Relaxed structures from a DFT study of interstitial H near the interface of HfO2 on GaN(0001)

They can include metastable forms and reference structures, such as a clean host or a free molecule. Learned potentials proposed many of the starting structures, and made any amorphous part.

A periodic cell (Ga75H5Hf36N75O73, charge +1), relaxed in r2SCAN:
264
Lattice="11.4785 0 0 -0.4415 11.47 0 0.3635 -0.1144 23.3649" pbc="T T T"
N 6.73 0.415 0.078
N 8.972 2.598 0.081
N 5.792 3.365 0.084
N 2.597 3.963 0.131
N 4.898 6.371 0.087
N 10.263 7.873 0.082
N 1.008 10.248 0.098
N 0.597 1.603 0.166
N 11.01 4.723 0.157
N 8.034 5.623 0.247
N 1.868 7.029 0.162
N 7.018 8.633 0.205
N 4.186 9.342 0.214
N 9.348 10.929 0.312
N 3.689 0.966 0.381
Ga 4.396 4.558 0.738
Ga 0.565 8.429 0.708
Ga 8.835 9.08 0.725
Ga 8.495 0.84 0.782
Ga 10.759 2.916 0.833
Ga 7.556 3.781 0.79
Ga 1.287 5.252 0.82
Ga 9.858 6.105 0.82
Ga 2.814 10.586 0.772
Ga 5.411 1.618 0.888
Ga 2.27 2.185 0.923
Ga 6.651 6.848 0.936
Ga 3.595 7.614 0.912
Ga 5.853 10.079 0.853
Ga -0.32 11.395 0.978
N 8.482 0.76 2.745
N 4.461 4.572 2.726
N 0.526 8.39 2.703
N 8.897 9.134 2.718
N 5.395 1.536 2.813
N 2.284 2.252 2.845
N 10.693 3 2.792
N 7.59 3.812 2.753
N 1.375 5.315 2.771
N 9.791 6.1 2.772
N 6.678 6.85 2.837
N 3.597 7.617 2.827
N 5.84 9.973 2.8
N 2.741 10.66 2.76
N -0.36 11.416 2.872
Ga 6.73 0.269 3.437
Ga 3.625 0.97 3.419
Ga 8.916 2.53 3.415
Ga 5.812 3.331 3.405
Ga 2.713 4.056 3.416
Ga 11.097 4.801 3.417
Ga 8.035 5.586 3.43
Ga 4.906 6.33 3.44
Ga 1.811 7.105 3.406
Ga 10.236 7.892 3.385
Ga 7.146 8.661 3.412
Ga 4.072 9.418 3.417
Ga 0.992 10.137 3.429
Ga 9.323 10.911 3.411
Ga 0.517 1.744 3.475
N 6.715 0.236 5.375
N 3.613 0.985 5.365
N 0.508 1.758 5.409
N 8.91 2.524 5.375
N 5.816 3.308 5.355
N 2.717 4.062 5.37
N 11.101 4.816 5.378
N 8.023 5.591 5.379
N 4.922 6.352 5.38
N 1.823 7.111 5.366
N 10.226 7.884 5.353
N 7.142 8.645 5.366
N 4.057 9.403 5.369
N 0.962 10.157 5.381
N 9.336 10.924 5.364
Ga 8.475 0.735 6.019
Ga 5.384 1.508 5.976
Ga 2.287 2.265 5.99
Ga 10.669 3.04 6.038
Ga 7.586 3.803 6
Ga 4.486 4.57 5.999
Ga 1.386 5.33 6.013
Ga 9.789 6.104 6.014
Ga 6.69 6.869 6.013
Ga 3.591 7.626 6.005
Ga 0.502 8.379 6.022
Ga 8.902 9.148 6.024
Ga 5.821 9.917 6.006
Ga 2.731 10.672 6.005
Ga 11.103 11.433 6.004
N 5.39 1.492 7.914
N 2.285 2.267 7.934
N 4.493 4.571 7.94
N 11.541 -0.019 7.956
N 8.474 0.721 7.972
N 10.676 3.045 8.011
N 7.591 3.797 7.95
N 1.384 5.332 7.98
N 9.78 6.102 7.976
N 6.68 6.875 7.972
N 3.583 7.624 7.966
N 0.49 8.381 7.98
N 8.897 9.155 7.982
N 5.809 9.909 7.955
N 2.722 10.675 7.951
Ga 3.625 1 8.543
Ga 5.811 3.272 8.535
Ga 6.696 0.214 8.588
Ga 0.537 1.748 8.601
Ga 8.897 2.502 8.587
Ga 2.732 4.047 8.55
Ga 11.097 4.846 8.639
Ga 8.005 5.594 8.585
Ga 4.91 6.355 8.599
Ga 1.822 7.12 8.611
Ga 10.198 7.881 8.649
Ga 7.132 8.661 8.64
Ga 4.049 9.407 8.598
Ga 0.945 10.181 8.569
Ga 9.358 10.925 8.645
N 6.7 0.201 10.534
N 3.646 1.01 10.469
N 5.813 3.254 10.461
N 2.761 4.037 10.489
N 7.975 5.587 10.534
N 0.935 10.196 10.505
N 0.566 1.763 10.578
N 8.893 2.482 10.562
N 4.878 6.356 10.567
N 1.795 7.117 10.598
N 10.183 7.88 10.61
N 7.117 8.678 10.596
N 4.03 9.414 10.555
N 9.379 10.931 10.611
N 11.1 4.857 10.652
Ga 7.546 3.784 11.048
Ga 2.37 2.268 11.132
Ga 10.674 3.029 11.074
Ga 4.525 4.528 11.116
Ga 1.462 5.278 11.134
Ga 6.667 6.894 11.146
Ga 0.464 8.448 11.122
Ga 2.708 10.717 11.079
Ga 8.442 0.666 11.166
Ga 5.4 1.493 11.163
Ga 3.562 7.656 11.194
Ga 11.579 -0.023 11.258
Ga 9.697 6.119 11.293
Ga 5.77 9.94 11.269
Ga 8.878 9.158 11.357
O 10.594 2.806 12.93
O 7.496 3.673 12.918
O 4.794 4.219 12.944
H 8.853 9.249 12.908
O 2.494 11.037 12.862
O 5.381 1.279 12.971
O 2.504 2.397 13.032
O 2.043 5.263 12.953
O 6.395 6.899 12.991
O 0.615 8.631 13.001
O 0.329 0.082 13.135
O 8.302 0.606 13.093
O 9.231 6.235 13.065
O 3.372 7.872 13.085
O 5.625 9.932 13.132
Hf 8.806 2.474 13.884
Hf 1.517 7.044 13.889
Hf 0.689 1.933 13.984
Hf 6.425 5.098 14.079
Hf 3.919 0.828 14.155
Hf 5.125 8.036 14.179
Hf 3.33 4.346 14.328
Hf 1.226 10.201 14.326
O 4.68 6.03 14.611
Hf 6.866 11.087 14.608
O 11.416 5.99 14.693
O 8.951 4.099 15.041
Hf 9.4 6.19 14.998
O 6.805 9.012 14.972
O 1.878 0.817 15.168
O 1.465 3.411 15.218
O 3.082 10.446 15.159
O 10.457 1.835 15.367
O 3.978 2.538 15.441
O 2.392 5.909 15.437
O 5.563 0.392 15.544
O 7.753 1.722 15.522
O 1.441 8.28 15.481
O 7.406 6.313 15.568
O 6.023 4.095 15.775
O 11.322 10.172 15.791
O 8.54 10.739 15.866
O 4.287 8.374 16.12
O 9.681 7.95 16.216
Hf 0.665 4.957 16.335
Hf 7.833 8.869 16.64
Hf 10.706 0.188 16.669
Hf 5.997 2.228 16.68
Hf 4.184 10.388 16.849
Hf 9.329 3.116 16.889
O 9.907 5.267 16.851
Hf 2.52 2.213 17.002
Hf 2.977 7.126 16.995
Hf -0.014 8.596 17.143
O 6.226 10.173 17.135
O 4.635 5.841 17.3
O 2.386 4.337 17.379
Hf 6.653 5.458 17.417
O 0.673 6.601 17.527
O 0.838 1.24 17.562
O 7.515 3.449 17.595
O 11.321 3.644 17.648
O 3.538 0.515 17.694
O 6.921 7.503 17.889
O 2.04 8.901 17.855
O 9.795 1.421 18.046
O 4.417 2.836 18.079
O 10.648 10.198 18.198
O 6.097 0.929 18.352
O 8.199 9.604 18.657
Hf 3.796 4.721 18.8
Hf 10.301 5.577 18.833
O 4.414 9.823 18.844
O 8.355 5.756 18.891
O 3.067 6.723 19.066
Hf 11.53 2.274 19.204
O 10.289 7.605 19.154
Hf 6.37 10.58 19.155
O 5.827 4.866 19.269
O 2.159 2.748 19.374
Hf 4.318 1.162 19.589
O 10.021 3.678 19.669
Hf 7.933 7.624 19.68
Hf 2.834 8.924 19.694
Hf 9.638 10.51 19.942
O 2.324 10.719 20.322
O 8.336 0.186 20.429
O 11.369 0.608 20.367
O 6.449 8.933 20.428
O 5.682 0.065 20.735
O 5.501 2.529 20.701
O 1.382 5.151 20.782
O 1.364 7.837 20.881
O 3.823 4.71 20.963
H 0.454 5.351 21.026
O 9.031 8.79 21.024
O 10.298 5.818 21.096
O 4.027 7.961 21.127
Hf 6.153 4.419 21.165
O 6.933 6.477 21.183
O 11.206 9.859 21.171
O 0.224 2.927 21.293
O 7.901 3.41 21.271
Hf 10.831 7.864 21.293
O 2.966 1.448 21.361
Hf 7.053 1.331 21.498
Hf 2.193 3.269 21.496
Hf 2.758 6.502 21.515
Hf 1.449 -0.079 21.619
Hf 9.948 3.855 21.707
Hf 5.84 8.043 22.065
H 8.268 5.756 22.626
H 4.009 0.946 22.728
H 9.793 10.822 22.664

A periodic cell (Ga75H5Hf36N75O73, net moment 1 μB), relaxed in r2SCAN:
264
Lattice="11.4785 0 0 -0.4415 11.47 0 0.3635 -0.1144 23.3649" pbc="T T T"
N 8.989 2.639 0.035
N 6.728 0.425 0.077
N 5.819 3.362 0.079
N 4.925 6.381 0.139
N 1.863 7.06 0.128
N 10.253 7.902 0.088
N 1.004 10.267 0.092
N 0.584 1.601 0.17
N 2.638 3.938 0.18
N 7.009 8.64 0.2
N 4.188 9.358 0.212
N 11.084 4.81 0.287
N 8.043 5.645 0.259
N 9.341 10.946 0.308
N 3.697 0.968 0.385
Ga 8.494 0.869 0.749
Ga 4.424 4.558 0.73
Ga 0.583 8.435 0.692
Ga 8.813 9.106 0.72
Ga 10.762 2.904 0.776
Ga 7.571 3.798 0.776
Ga 1.458 5.311 0.847
Ga 9.825 6.179 0.848
Ga 5.857 10.083 0.838
Ga 2.815 10.594 0.761
Ga 5.414 1.629 0.889
Ga 2.277 2.193 0.906
Ga 6.645 6.872 0.946
Ga 3.572 7.619 0.874
Ga -0.326 11.397 0.981
N 8.492 0.783 2.728
N 10.705 3.031 2.749
N 7.605 3.826 2.746
N 4.481 4.579 2.735
N 0.532 8.402 2.704
N 8.9 9.149 2.719
N 5.401 1.548 2.817
N 2.287 2.255 2.848
N 1.409 5.334 2.8
N 9.803 6.115 2.781
N 3.605 7.63 2.815
N 5.849 9.986 2.798
N 2.745 10.669 2.759
N 6.694 6.865 2.852
N -0.358 11.427 2.876
Ga 6.739 0.282 3.425
Ga 3.628 0.979 3.413
Ga 8.933 2.55 3.398
Ga 5.827 3.341 3.402
Ga 2.735 4.055 3.418
Ga 11.123 4.818 3.409
Ga 8.043 5.597 3.434
Ga 4.912 6.343 3.43
Ga 1.828 7.128 3.414
Ga 10.246 7.914 3.387
Ga 7.15 8.676 3.414
Ga 4.079 9.425 3.402
Ga 0.998 10.15 3.425
Ga 9.324 10.928 3.404
Ga 0.52 1.763 3.457
N 6.725 0.248 5.37
N 3.62 0.994 5.366
N 0.509 1.772 5.399
N 8.923 2.537 5.364
N 5.829 3.317 5.357
N 2.728 4.068 5.377
N 11.111 4.827 5.373
N 8.033 5.601 5.383
N 4.93 6.362 5.38
N 1.831 7.125 5.376
N 10.232 7.895 5.356
N 7.15 8.656 5.371
N 4.065 9.413 5.364
N 0.967 10.168 5.381
N 9.34 10.935 5.361
Ga 11.549 -0.024 5.997
Ga 8.482 0.749 6.014
Ga 5.391 1.518 5.971
Ga 2.291 2.273 5.985
Ga 10.677 3.053 6.037
Ga 7.597 3.811 5.999
Ga 4.497 4.58 5.997
Ga 1.397 5.34 6.011
Ga 9.799 6.114 6.015
Ga 6.696 6.878 6.012
Ga 3.601 7.637 6.005
Ga 0.508 8.391 6.025
Ga 8.908 9.16 6.026
Ga 5.826 9.929 6.001
Ga 2.738 10.679 5.999
N 5.396 1.501 7.913
N 2.287 2.274 7.932
N 4.5 4.577 7.941
N 2.725 10.68 7.947
N 11.544 -0.01 7.953
N 8.48 0.731 7.967
N 10.68 3.055 8.011
N 7.598 3.805 7.951
N 1.389 5.338 7.981
N 9.787 6.109 7.98
N 6.688 6.88 7.975
N 3.589 7.631 7.967
N 0.493 8.387 7.983
N 8.904 9.163 7.985
N 5.814 9.918 7.952
Ga 3.628 1.005 8.535
Ga 5.819 3.281 8.538
Ga 6.703 0.223 8.586
Ga 0.54 1.756 8.602
Ga 8.902 2.51 8.591
Ga 2.737 4.053 8.551
Ga 11.104 4.854 8.649
Ga 8.013 5.6 8.591
Ga 4.915 6.361 8.601
Ga 1.827 7.126 8.613
Ga 7.136 8.669 8.639
Ga 4.054 9.415 8.596
Ga 0.947 10.187 8.568
Ga 9.361 10.935 8.647
Ga 10.203 7.887 8.657
N 6.706 0.208 10.532
N 3.646 1.011 10.458
N 5.819 3.263 10.464
N 2.766 4.04 10.489
N 7.982 5.59 10.542
N 0.935 10.197 10.503
N 0.565 1.767 10.578
N 8.894 2.487 10.56
N 4.88 6.36 10.567
N 1.798 7.12 10.597
N 10.185 7.881 10.62
N 7.119 8.685 10.593
N 4.034 9.42 10.551
N 9.378 10.938 10.613
N 11.106 4.861 10.665
Ga 2.372 2.268 11.13
Ga 10.672 3.032 11.085
Ga 7.552 3.786 11.066
Ga 4.527 4.532 11.129
Ga 1.472 5.282 11.147
Ga 6.67 6.899 11.144
Ga 0.468 8.45 11.133
Ga 2.709 10.72 11.077
Ga 8.443 0.675 11.182
Ga 5.399 1.498 11.153
Ga 3.564 7.661 11.195
Ga 11.58 -0.021 11.261
Ga 9.699 6.122 11.319
Ga 5.773 9.948 11.269
Ga 8.878 9.164 11.358
O 10.58 2.802 12.936
O 7.511 3.675 12.935
H 8.852 9.251 12.908
O 2.489 11.028 12.857
O 5.367 1.291 12.954
O 2.504 2.373 13.019
O 4.799 4.228 12.954
O 2.068 5.272 12.959
O 6.405 6.905 12.983
O 0.617 8.624 13.011
O 0.323 0.073 13.133
O 8.296 0.615 13.107
O 9.232 6.219 13.094
O 3.373 7.882 13.077
O 5.627 9.939 13.126
Hf 8.807 2.468 13.936
Hf 1.522 7.039 13.904
Hf 0.683 1.935 13.981
Hf 3.912 0.838 14.142
Hf 6.44 5.109 14.084
Hf 5.13 8.048 14.165
Hf 1.227 10.202 14.337
Hf 3.353 4.353 14.363
O 4.693 6.053 14.607
Hf 6.872 11.085 14.635
O 11.424 5.993 14.699
Hf 9.411 6.169 15.035
O 6.81 9.002 14.961
O 8.941 4.092 15.095
O 1.865 0.811 15.16
O 1.46 3.431 15.159
O 3.084 10.455 15.15
O 10.454 1.823 15.368
O 3.963 2.533 15.44
O 5.56 0.411 15.524
O 2.402 5.915 15.456
O 1.468 8.279 15.495
O 7.755 1.705 15.556
O 7.413 6.318 15.579
O 6 4.1 15.762
O 11.319 10.145 15.801
O 8.541 10.706 15.85
O 4.303 8.405 16.099
O 9.674 7.928 16.243
Hf 0.682 4.937 16.338
Hf 7.816 8.835 16.644
Hf 10.684 0.165 16.655
Hf 5.963 2.231 16.713
Hf 4.202 10.423 16.833
O 9.968 5.236 16.884
Hf 2.499 2.171 17.01
Hf 9.324 3.114 16.965
Hf 2.987 7.195 16.976
O 6.24 10.19 17.108
Hf -0.015 8.6 17.186
O 2.385 4.272 17.348
O 4.572 5.833 17.279
Hf 6.595 5.453 17.418
O 0.821 1.146 17.546
O 0.657 6.587 17.549
O 7.48 3.454 17.605
O 11.393 3.542 17.575
O 3.537 0.5 17.658
O 6.869 7.495 17.89
O 1.992 8.918 17.887
O 9.788 1.381 18.055
O 4.405 2.855 18.083
O 10.616 10.196 18.211
O 6.047 0.904 18.339
O 8.169 9.587 18.658
Hf 3.682 4.756 18.817
Hf 10.383 5.635 18.848
O 4.404 9.786 18.802
O 8.397 5.785 18.862
O 3.157 6.852 19.035
Hf 11.57 2.234 19.163
O 5.791 4.886 19.235
O 10.288 7.636 19.16
Hf 6.333 10.57 19.154
O 2.223 2.443 19.289
O 9.966 3.635 19.509
Hf 4.202 1.196 19.604
Hf 7.892 7.609 19.68
Hf 2.852 8.939 19.72
Hf 9.604 10.52 19.946
O 1.767 4.947 20.048
O 2.317 10.763 20.315
O 8.283 0.17 20.417
O 11.31 0.656 20.42
O 6.388 8.902 20.418
O 5.618 0.039 20.724
O 5.447 2.509 20.687
O 1.243 7.806 20.764
O 3.98 4.723 21.037
O 8.985 8.797 21.014
Hf 6.08 4.438 21.118
O 10.227 5.783 21.102
O 7.847 3.332 21.181
O 6.911 6.454 21.177
O 3.934 7.918 21.207
O 11.171 9.877 21.182
O 0.215 3.085 21.259
Hf 2.553 6.399 21.308
Hf 10.773 7.877 21.295
O 2.925 1.496 21.427
Hf 2.209 3.42 21.416
Hf 6.971 1.306 21.474
Hf 9.801 3.821 21.497
Hf 1.441 -0.024 21.625
Hf 5.758 8.009 22.057
H 8.279 5.781 22.638
H 3.994 0.968 22.733
H 0.222 4.872 22.672
H 9.813 10.826 22.662

A periodic cell (Ga75H5Hf36N75O73, net moment 1 μB), relaxed in r2SCAN:
264
Lattice="11.4785 0 0 -0.4415 11.47 0 0.3635 -0.1144 23.3649" pbc="T T T"
N 8.97 2.619 0.048
N 10.257 7.873 0.039
N 6.721 0.415 0.064
N 0.611 1.642 0.098
N 5.8 3.36 0.074
N 10.987 4.761 0.107
N 4.902 6.352 0.094
N 1.829 7.01 0.065
N 1.005 10.254 0.082
N 2.623 3.924 0.153
N 7 8.627 0.173
N 4.163 9.328 0.187
N 8.018 5.626 0.258
N 9.341 10.942 0.287
N 3.705 0.947 0.436
Ga 0.545 8.424 0.677
Ga 8.825 9.081 0.684
Ga 8.491 0.854 0.757
Ga 10.753 2.941 0.798
Ga 7.559 3.784 0.802
Ga 4.406 4.557 0.752
Ga 1.287 5.249 0.771
Ga 9.842 6.131 0.821
Ga 5.844 10.063 0.833
Ga 2.809 10.569 0.788
Ga 5.421 1.616 0.909
Ga 6.637 6.856 0.933
Ga 3.55 7.577 0.86
Ga -0.329 11.423 0.943
Ga 2.276 2.159 0.962
N 8.478 0.766 2.724
N 4.461 4.566 2.73
N 1.371 5.313 2.732
N 0.518 8.39 2.677
N 8.89 9.138 2.69
N 5.397 1.539 2.827
N 10.692 3.007 2.762
N 7.588 3.814 2.755
N 9.786 6.105 2.767
N 6.673 6.855 2.836
N 3.581 7.608 2.789
N 5.83 9.972 2.782
N 2.734 10.652 2.765
N -0.363 11.427 2.839
N 2.277 2.244 2.865
Ga 6.731 0.263 3.432
Ga 3.626 0.961 3.428
Ga 8.917 2.532 3.406
Ga 5.813 3.332 3.419
Ga 2.707 4.06 3.41
Ga 11.096 4.807 3.404
Ga 8.03 5.592 3.429
Ga 4.898 6.334 3.429
Ga 1.801 7.103 3.389
Ga 10.229 7.9 3.374
Ga 7.143 8.665 3.402
Ga 4.065 9.402 3.404
Ga 0.98 10.136 3.415
Ga 9.319 10.913 3.388
Ga 0.503 1.748 3.474
N 10.221 7.886 5.344
N 9.335 10.925 5.348
N 6.715 0.232 5.372
N 3.612 0.982 5.371
N 0.501 1.758 5.405
N 8.91 2.524 5.367
N 5.815 3.308 5.364
N 2.712 4.063 5.364
N 11.099 4.816 5.366
N 8.02 5.592 5.377
N 4.918 6.353 5.373
N 1.817 7.11 5.353
N 7.14 8.646 5.359
N 4.054 9.398 5.359
N 0.954 10.157 5.37
Ga 8.475 0.735 6.015
Ga 5.384 1.505 5.978
Ga 2.282 2.266 5.987
Ga 10.665 3.043 6.038
Ga 7.588 3.804 6.001
Ga 4.481 4.572 5.997
Ga 1.381 5.332 6.011
Ga 9.787 6.106 6.01
Ga 6.687 6.87 6.009
Ga 3.585 7.623 6.001
Ga 0.496 8.379 6.015
Ga 8.899 9.15 6.019
Ga 5.816 9.914 6.003
Ga 2.725 10.665 5.999
Ga 11.097 11.432 6.002
N 5.389 1.491 7.918
N 2.279 2.268 7.933
N 4.49 4.572 7.94
N 2.716 10.672 7.948
N 11.536 -0.018 7.957
N 8.473 0.722 7.971
N 10.672 3.046 8.013
N 7.592 3.798 7.953
N 1.38 5.332 7.98
N 9.778 6.103 7.977
N 6.679 6.874 7.973
N 3.579 7.624 7.965
N 0.484 8.381 7.978
N 8.893 9.157 7.982
N 5.805 9.908 7.954
Ga 3.62 0.998 8.535
Ga 5.811 3.275 8.533
Ga 2.728 4.048 8.55
Ga 6.697 0.212 8.588
Ga 0.532 1.749 8.603
Ga 8.895 2.502 8.593
Ga 11.093 4.846 8.645
Ga 8.005 5.595 8.59
Ga 4.908 6.356 8.598
Ga 1.818 7.12 8.611
Ga 7.129 8.661 8.641
Ga 4.046 9.406 8.598
Ga 0.939 10.179 8.568
Ga 9.355 10.926 8.649
Ga 10.194 7.881 8.652
N 6.702 0.198 10.538
N 3.64 1.008 10.463
N 5.816 3.256 10.46
N 2.763 4.038 10.491
N 7.976 5.586 10.545
N 0.929 10.193 10.508
N 0.562 1.76 10.588
N 8.891 2.48 10.572
N 4.879 6.358 10.571
N 1.794 7.117 10.602
N 10.178 7.879 10.62
N 7.114 8.678 10.601
N 4.029 9.416 10.56
N 9.376 10.931 10.62
N 11.097 4.856 10.665
Ga 5.397 1.493 11.145
Ga 2.368 2.268 11.129
Ga 10.671 3.028 11.085
Ga 7.547 3.783 11.06
Ga 4.529 4.529 11.116
Ga 1.46 5.278 11.136
Ga 0.46 8.444 11.126
Ga 2.702 10.717 11.075
Ga 8.44 0.667 11.181
Ga 6.667 6.893 11.151
Ga 3.562 7.656 11.193
Ga 11.576 -0.026 11.266
Ga 9.696 6.118 11.313
Ga 5.769 9.94 11.275
Ga 8.873 9.159 11.361
O 10.591 2.805 12.948
O 7.503 3.671 12.936
O 4.817 4.228 12.948
H 8.842 9.253 12.914
O 2.479 11.044 12.857
O 5.37 1.29 12.95
O 2.5 2.398 13.033
O 2.06 5.258 12.953
O 6.407 6.899 13.003
O 0.617 8.631 13.008
O 8.304 0.61 13.117
O 9.214 6.23 13.09
O 3.377 7.866 13.088
O 5.636 9.93 13.143
O 0.32 0.077 13.153
Hf 8.808 2.476 13.912
Hf 1.519 7.039 13.886
Hf 0.69 1.928 13.987
Hf 3.927 0.828 14.139
Hf 6.442 5.105 14.099
Hf 5.131 8.038 14.176
Hf 3.342 4.344 14.314
Hf 1.23 10.195 14.336
O 4.694 6.029 14.622
Hf 6.891 11.068 14.636
O 11.421 5.981 14.685
Hf 9.411 6.195 15.022
O 6.816 8.997 14.986
O 8.937 4.106 15.078
O 3.099 10.438 15.133
O 1.893 0.82 15.173
O 1.464 3.401 15.227
O 10.464 1.849 15.396
O 3.988 2.544 15.417
O 2.4 5.882 15.444
O 5.576 0.395 15.527
O 1.458 8.277 15.469
O 7.772 1.712 15.554
O 7.419 6.327 15.621
O 6.041 4.098 15.796
O -0.129 10.183 15.832
O 8.558 10.716 15.883
O 4.302 8.375 16.113
O 9.688 7.96 16.228
Hf 0.666 4.95 16.339
Hf 10.688 0.18 16.687
Hf 6.008 2.225 16.683
Hf 7.816 8.824 16.675
Hf 4.207 10.384 16.815
Hf 9.339 3.134 16.928
O 9.975 5.271 16.859
Hf 2.526 2.183 16.967
Hf 2.959 7.141 16.979
O 6.252 10.2 17.122
Hf -0.02 8.596 17.183
O 4.611 5.844 17.312
O 2.345 4.28 17.429
Hf 6.651 5.458 17.455
O 0.732 6.625 17.468
O 3.56 0.505 17.629
O 0.833 1.252 17.561
O 7.519 3.443 17.622
O 11.332 3.676 17.73
O 2.062 8.935 17.82
O 6.869 7.509 17.94
O 4.428 2.841 18.04
O 9.815 1.435 18.082
O 10.646 10.227 18.237
O 6.093 0.949 18.374
O 8.192 9.592 18.672
Hf 3.787 4.701 18.773
O 8.363 5.759 18.799
O 4.44 9.857 18.82
Hf 10.364 5.573 18.875
O 3.018 6.746 19.049
O 10.375 7.616 19.089
Hf 11.569 2.256 19.223
Hf 6.373 10.58 19.16
O 5.776 4.864 19.329
O 2.276 2.517 19.399
Hf 4.258 1.167 19.546
Hf 2.857 8.977 19.65
O 10.028 3.672 19.727
Hf 7.913 7.553 19.74
Hf 9.605 10.511 19.965
O 2.26 10.786 20.161
O 8.298 0.18 20.446
O 0.709 5.76 20.41
O 6.42 8.924 20.439
O 11.324 0.68 20.483
O 5.643 0.076 20.732
O 5.374 2.579 20.754
H 0.584 4.851 20.768
O 1.359 8.122 20.84
O 3.392 4.717 20.866
O 9.033 8.747 20.985
O 9.727 5.927 21.107
O 3.95 7.891 21.119
O 0.403 3.258 21.189
O 7.88 3.398 21.246
Hf 6.204 4.401 21.226
O 6.852 6.458 21.175
Hf 10.828 7.771 21.219
O 11.121 9.845 21.188
Hf 2.51 6.551 21.327
O 3.026 1.291 21.454
Hf 6.99 1.315 21.503
Hf 2.332 3.084 21.581
Hf 0.996 11.298 21.594
Hf 9.903 3.973 21.714
Hf 5.763 8.025 22.058
H 8.304 5.785 22.638
H 9.794 10.84 22.639
H 4.022 0.905 22.782
